Calculated properties

monoclinic HfO2 [P21/c], interstitial O, net spin 1 μB at charge +1 and 0 μB at charge 0 by DD-r2SCAN (remark: the host also self-traps holes; such values missed their lab check) -> E_abs for hole photoemission to the valence band from q = +1 (vertical) 3.19 eV